Calculated properties

the reaction AlCl* + H* → Al* + HCl* on Al/Cu-terminated θ-CuAl2(101) was studied in optB88-vdW//rev-vdW-DF2 (remark: the same calculation in rev-vdW-DF2 missed its lab check), where its energy barrier measured from the isolated adsorbed reactants equals 1.75 eV.
Gallium replacing zinc (Ga_{Zn}) in cubic ZnTe (F-43m) (charge +1) was studied in hybrid DFT (HSE06), where its d(Ga–Te) for the 4 closest Te atoms equals 2.65 Å and its spring constant along the Ga–Te axis for each of the 4 nearest Te atoms equals 4.6 eV/Å².
Within r2SCAN+rVV10, the reaction O-Ti(OMe)3* + H2O → O-Ti(OH)(OMe)2* + MeOH (co-reactant's ligand exchange; following O-H* + Ti(OMe)4 → O-Ti(OMe)3* + MeOH; the grafted Ti is bonded to one O and one OH of the surface) on α-cristobalite SiO2(101) with 4.9 single silanols per nm² (1.63 nm² cell) (remark: charges from the smooth valence density) is found to have a net Bader charge of the reacting Ti at the TS of 2.29 e.
rock salt AlN with Ga on 4.17% of the cation sites and La on 4.17% of the cation sites (stress-free, one quasi-random Al44Ga2La2N48 cell) was studied in r2SCAN+rVV10, where its volume per cation equals 17.55 Å³.
Within DD-r2SCAN, bismuth substituting for aluminum in rhombohedral perovskite LaAlO$_3$ (most stable configuration of each charge state) (remark: rough, as the host's stress is far from linear; not checked against measurements) is found to have a V_rel (q = 0) of 30.8 Å³, a strain derivative of the formation energy in charge state 0 under tensile biaxial strain in the (001) plane of -818 meV/% and a dE_f/dε (uniaxial stress ∥ [100], tensile ε > 0, q = 0) of -192 meV/%.
Within rev-vdW-DF2, Ru(PF3)2 adsorbed on Al/Ru-terminated RuAl(110) (remark: this method missed its lab check; a pose with a barely broken bond is lower; some starts fell apart, so it may be short-lived) is found to have a formation energy referenced to solid Ru and gas-phase HF, PH3 and H2 of -4.60 eV.
Within PBEsol on HSE06 geometries, the niobium–chlorine complex (Nb_{Zr}–Cl_{O}) in monoclinic ZrO2 (P2_1/c) (charge +1, spin 1/2, on the O site with 3 Zr at a mean 2.09 Å, about C1 symmetry, nucleus: O with 1 Nb at 2.10 Å and 3 Zr at 2.17 to 2.27 Å, 2.1 Å from the atom with the most spin) is found to have a ¹⁷O isotropic hyperfine coupling constant of -1.02 MHz, a uniaxial hyperfine constant b of the oxygen-17 nucleus (A∥ = a + 2b) of -3.59 MHz, a ¹⁷O NQCC of 1.13 MHz and a spin-up minus spin-down electron count in the atom's Voronoi cell of 0.027 electrons.
In-doped diamond (Fd-3m) with [In] = 5.5×10²¹ cm⁻³ (3.12 at.% on C sites) (periodic array of neutral dopants, at the undoped r2SCAN lattice, no spin-orbit coupling) was studied in TASK on r2SCAN geometries (remark: not checked against measurements; its carriers are neither clearly free nor bound), where its dopant-induced shift of the lowest CBM sublevel equals 0.207 eV, its spectral weight of the lowest level of the split conduction band edge equals 73 %, its shift of the second-lowest split CBM level upon doping equals 1.192 eV and its spectral weight of the second-lowest sublevel of the split CBM equals 10 %.
Boron replacing selenium (B_{Se}) in rhombohedral Bi2Se3 (on the 3a site with 6 Bi neighbours at a mean 3.07 Å) was studied in hybrid DFT (HSE06) (remark: a further charge may be stable; this method missed its lab check), where its q_max (stable charge states) equals 5 e.
Silicon replacing aluminum (Si_{Al}) in theta-Al2O3 (on the Al site with 4 O neighbours at a mean 1.77 Å, net spin 1 μB at charge 0 and 0 μB at charge -1) was studied in DD-r2SCAN (remark: one charge is never the lowest (negative U); a lower electronic state was found; such values missed their lab check), where its emission linewidth at 0 K for hole capture by the -1 charge state equals 0.93 eV.
F diffusion along the coincidence interface of Ru(0001) with Si-terminated 3C-SiC(111) (matched at 4:3 surface cells, rotated by 30°, SiC strained by 1.4% and 1.4%) was studied in DFT (r2SCAN) (remark: this method missed its lab check; an idealized interface; not relaxed in its magnetic state), where its Em(F_Ru–V_Ru) along [2-1-10] equals 2.45 eV and its Em(F_Ru–V_Ru) along [01-10] equals 2.45 eV.
Within harmonic transition-state theory on optB88-vdW//rev-vdW-DF2, the reaction Ti(CH3CH(CH3)O)3* → Ti(CH3CH(CH3)O)2* + CH3CH(CH3)O* on Si/Ti-terminated C54-TiSi2(131) (axes a < b < c) (remark: the same calculation in rev-vdW-DF2 missed its lab check on barriers; the barrier may be too low, as DFT didn't follow the whole path) is found to have a log10(k1/s⁻¹), forward step, T = 200 °C of -1.8, a log10(k1/s⁻¹), forward step, T = 300 °C of 0.7, a log10(k1/s⁻¹), forward step, T = 400 °C of 2.5 and a log10(k_rev/s⁻¹) at 300 °C, per site at unit coverages of 2.8.
Within r2SCAN+rVV10, a C atom (bonded to H, 2 C and Mg; one of 4 alike) of intact adsorbed MgCp2 on distorted cubic TaN(100) without adsorbates (coverage 0.65 per nm²) (remark: the thin slab distorts; the surface is metastable, as it has a lower form; partly dissociated, with a bond stretched by over 18%) is found to have a bond distance R(C–H) of 1.08 Å, a length of the shortest carbon–carbon bond of 1.41 Å, a longest C–C bond length of 1.42 Å, a bond distance R(C–Mg) of 2.36 Å and a vertical position with respect to the top non-H surface atom prior to adsorption of 3.4 Å.
Within LAK on r2SCAN geometries, an O atom (bonded to 3 Ga; 3.73 Å from the defect) at interstitial H (charge +1; as a hydroxyl; nearest metals Ga at 2.4 Å, Ga at 2.5 Å, Ga at 2.7 Å, Ga at 3.1 Å and Ga at 3.4 Å) in amorphous Ga-Zn mixed oxide with a molar Ga-to-Zn ratio of 5:1 (remark: such values missed their lab check; a learned potential made the glass; includes a lasting rearrangement of the glass) is found to have an electric quadrupole coupling constant C_Q of the O-17 nucleus of 5.64 MHz.
Within RPBE at r2SCAN's lattice, the antimony–boron complex (Sb_{Si}–B_{Ge}) in zinc blende SiGe (an ordered alloy, charge 0, C3v symmetry, local vibrational mode: the 2nd highest of 3) is found to have a harmonic frequency calculated in the 64-atom host supercell with one k-point of 507 cm⁻¹.
Within RPBE//r2SCAN+rVV10, the etch step (*N)2(*NH)Si(OH) + HF(g) + NH3(g) → (*N)2(*NH)SiF + H2O(g) + NH3(g) (HF replacing OH, with NH3 as the proton's relay) on β-Si3N4(0001) surface with 6.0 OH groups and 6.0 NH groups per nm² (1.50 nm² cell) (remark: not checked against measurements; a proton is already shared or passed in the adsorbed state; the surface is metastable, as it has a lower form) is found to have a total adsorption energy of the two co-adsorbed reactants (negative for exothermic adsorption) of -0.82 eV.
An ordered monolayer of the phosphonic acid C10H6F17O3P (R-PO(OH)2 → RPO3H* + H*, R = 1H,1H,2H,2H-perfluorodecyl, H* on a surface anion) on pristine GaN(10-10) was studied in r2SCAN+rVV10 on rev-vdW-DF2 geometries (remark: not checked against measurements; a small difference, which magnifies errors; at one density or more, protons moved, so the layer isn't quite the equation's product), where its energy change per molecule added on taking the packing density from 2.03 to 2.43 per nm² (negative if energy is released) equals -5.8 eV and its energy change per molecule added on taking the packing density from 2.43 to 3.04 per nm² (negative if energy is released) equals -6.9 eV.
Zn_Ag at the (111) CTB in cubic Ag (Fm-3m) (relative to its site in the bulk) was studied in RPBE on rescaled r2SCAN geometries (VASP) (remark: not checked against measurements), where its site energy ΔE in a hexagonal (ABA) stacking environment, 0.0 Å from the central plane of the planar defect equals -0.009 eV and its site energy at 2.4 Å from the fault center (cubic stacking) equals 0.000 eV.
Within PBEsol ΔSCF on r2SCAN+rVV10 geometries, a C atom (bonded to 3 H and N; one of 2 alike) of intact adsorbed SiH3(NMe2) on clean AlN(10-10) surface (coverage 1.08 per nm²) (remark: not checked against measurements; at best metastable, as a reacted form is lower) is found to have a core-level C 1s binding-energy shift (relative to C bonded to 3 H and N in gaseous SiH3(NMe2)) of -1.23 eV.
an O dangling bond (backed by two Al) near the interface of amorphous Al2O3 on monolayer MoS2 (1.6 Å into the amorphous Al2O3 from interface 1, total charge 0, reaction: O-H + H′2 → O-H′ + HH′) was studied in HISS (remark: one path at one site in one model; an end point may not be fully relaxed; the path dips below its start; not checked against measurements), where its activation barrier in the forward direction equals 1.67 eV and its reaction energy ΔEr (EFS − EIS) equals 0.00 eV.
the reaction Ru(acac)2(CO)2* + H* → Ru(acac)(CO)2* + Hacac* on Ru(10-15) precovered with 8.9 H per nm² (1.69 nm² cell, Hacac: acetylacetone (enol), acac: acetylacetonate) was studied in harmonic transition-state theory on r2SCAN+rVV10//rev-vdW-DF2 (remark: the same calculation in rev-vdW-DF2 missed its lab check on clean surfaces' barriers; DFT didn't follow the whole path; may be too fast, as any rise to the separated fragments isn't counted), where its log10 of the forward rate coefficient in s⁻¹ per surface site at 200 °C, for unit coverages of the reactants equals 2.6, its log10 of the forward rate coefficient in s⁻¹ per surface site at 300 °C, for unit coverages of the reactants equals 4.5 and its log10 of the forward rate coefficient in s⁻¹ per surface site at 400 °C, for unit coverages of the reactants equals 5.9.
Within a mean-field microkinetic model on optB88-vdW//rev-vdW-DF2 (worse than guessing on published processes), thermal (non-plasma) ALD of MoSi2 on the Mo/Si-terminated tetragonal MoSi2(110) surface, MoCl5 first, then SiH2I2 (doses: 10 Pa for 2 s then 100 Pa for 10 s, with 5 s purges) (remark: this model missed its lab check; some by-products' volatility is assumed; no growth of MoSi2; that may be false, as this functional puts deposition too far uphill; the amount may depend on the film's assumed reach) is found to have a net Mo GPC at 100 °C of 0.00 atoms/nm², a net Si GPC at 100 °C of 0.00 atoms/nm², a net Mo GPC at 200 °C of 0.00 atoms/nm², a net Si GPC at 200 °C of 0.00 atoms/nm², a net Mo GPC at 300 °C of 0.023 atoms/nm² and a net Si GPC at 300 °C of 0.046 atoms/nm².
Iridium replacing zinc (Ir_{Zn}) in B4 ZnO (charge +2, spin 1/2, about Cs symmetry, nucleus: O with 4 Zn at 1.93 to 1.98 Å, 4.87 Å from the atom with the most spin, mean of 2 alike) was studied in PBEsol on HSE06 geometries (remark: sensitive to the k-mesh), where its ¹⁷O isotropic hyperfine coupling constant equals -1.66 MHz, its uniaxial hyperfine constant b of the oxygen-17 nucleus (A∥ = a + 2b) equals -0.53 MHz, its ¹⁷O NQCC equals -0.51 MHz and its spin-up minus spin-down electron count in the atom's Voronoi cell equals 0.003 electrons.
An O atom (bonded to 1 Si at 1.54 Å and 1 Ga at 1.85 Å with an angle of 155°; 2.6 Å from the defect's centre; 1.0 Å into the amorphous SiO2 from the interface at the Ga face (0001) of GaN) at an O vacancy (charge +2; 0.7 Å into the amorphous SiO2 from the interface at the Ga face (0001) of GaN) in a stack of SiO2 on the polar faces of GaN was studied in r2SCAN ΔSCF on HSE06 geometries (remark: atoms' shifts narrowly missed their lab check; one small model of the interface), where its O 1s binding energy shift with respect to the same atom without the defect equals 2.30 eV.